First-principles data

DFT (LDA) gives C(O) (next to 3 Al) in calcium titanate-type MgAl₂O₄ (1 in 24) a theoretical E_gap (HOMO-LUMO) of 0.496 eV.
DFT-HSE06 predicts that C(N) (site 3 of 7) in indium gallium aluminum nitride (In₃GaAl₃N₇) in R3m, rhombohedral (1 in 21) has a theoretical E_gap (HOMO-LUMO) of 0.000 eV.